{"compound": "Ba2Ag2SeSF2", "space_group": "P4mm", "method": "r²SCAN", "vibrational frequency with the highest IR intensity [1/cm]": 203, "integrated intensity of the strongest infrared absorption band [km/mol]": 510, "IR intensity summed over all modes [km/mol]": 2088, "wavenumber of the highest-lying longitudinal polar phonon [1/cm]": 345}
{"compound": "InAlAs2", "space_group": "R3m", "method": "r2SCAN+rVV10 and r2SCAN", "vibrational frequency with the highest IR intensity [1/cm]": 328, "integrated intensity of the strongest infrared absorption band [km/mol]": 517, "IR intensity summed over all modes [km/mol]": 1119, "wavenumber of the highest-lying longitudinal polar phonon [1/cm]": 378}
{"compound": "LaMgAuP2", "space_group": "P3m1", "method": "r²SCAN", "vibrational frequency with the highest IR intensity [1/cm]": 231, "integrated intensity of the strongest infrared absorption band [km/mol]": 1091, "IR intensity summed over all modes [km/mol]": 3004, "wavenumber of the highest-lying longitudinal polar phonon [1/cm]": 356}
{"compound": "Cu3Mo2O10", "space_group": "P2_1/c", "method": "r2SCAN and HSE06", "vibrational frequency with the highest IR intensity [1/cm]": 755, "integrated intensity of the strongest infrared absorption band [km/mol]": 4592, "IR intensity summed over all modes [km/mol]": 15750, "wavenumber of the highest-lying longitudinal polar phonon [1/cm]": 979}
{"compound": "CaV2O6", "space_group": "C2/m", "method": "r²SCAN", "vibrational frequency with the highest IR intensity [1/cm]": 789, "integrated intensity of the strongest infrared absorption band [km/mol]": 2953, "IR intensity summed over all modes [km/mol]": 11869, "wavenumber of the highest-lying longitudinal polar phonon [1/cm]": 984}
{"compound": "YBO2Se", "space_group": "Cmc2_1", "method": "r²SCAN", "vibrational frequency with the highest IR intensity [1/cm]": 1465, "integrated intensity of the strongest infrared absorption band [km/mol]": 2280, "IR intensity summed over all modes [km/mol]": 4646, "wavenumber of the highest-lying longitudinal polar phonon [1/cm]": 1587}
{"compound": "KSmP4O12", "space_group": "C2/c", "method": "r²SCAN", "vibrational frequency with the highest IR intensity [1/cm]": 986, "integrated intensity of the strongest infrared absorption band [km/mol]": 2117, "IR intensity summed over all modes [km/mol]": 12924, "wavenumber of the highest-lying longitudinal polar phonon [1/cm]": 1353}
{"compound": "8H-BaMnO3", "space_group": "P63/mmc", "method": "r2SCAN+U and HSE06", "vibrational frequency with the highest IR intensity [1/cm]": 355, "integrated intensity of the strongest infrared absorption band [km/mol]": 1542, "IR intensity summed over all modes [km/mol]": 4949, "wavenumber of the highest-lying longitudinal polar phonon [1/cm]": 729}
{"compound": "LaGa3(BO3)4", "space_group": "R32", "method": "r²SCAN", "vibrational frequency with the highest IR intensity [1/cm]": 1204, "integrated intensity of the strongest infrared absorption band [km/mol]": 5423, "IR intensity summed over all modes [km/mol]": 17886, "wavenumber of the highest-lying longitudinal polar phonon [1/cm]": 1446}
{"compound": "GeNb2O6", "space_group": "Cc", "method": "r²SCAN", "vibrational frequency with the highest IR intensity [1/cm]": 485, "integrated intensity of the strongest infrared absorption band [km/mol]": 2853, "IR intensity summed over all modes [km/mol]": 17257, "wavenumber of the highest-lying longitudinal polar phonon [1/cm]": 925}
{"compound": "MgInMoO4", "space_group": "Imma", "method": "r2SCAN+U and HSE06", "vibrational frequency with the highest IR intensity [1/cm]": 396, "integrated intensity of the strongest infrared absorption band [km/mol]": 934, "IR intensity summed over all modes [km/mol]": 4229, "wavenumber of the highest-lying longitudinal polar phonon [1/cm]": 654}
{"compound": "KDy(CO3)2", "space_group": "C2/c", "method": "r²SCAN", "vibrational frequency with the highest IR intensity [1/cm]": 1533, "integrated intensity of the strongest infrared absorption band [km/mol]": 2693, "IR intensity summed over all modes [km/mol]": 8051, "wavenumber of the highest-lying longitudinal polar phonon [1/cm]": 1657}